Q: What does r²SCAN give for monoclinic Y$_{3}$Pd$_{4}$Sn intermetallic (space group Pm, #6)?
A: The NN Y–Pd separation is 2.80 Å, the NN Pd–Sn separation is 2.81 Å and the Pd–Pd nearest-neighbor distance is 2.85 Å.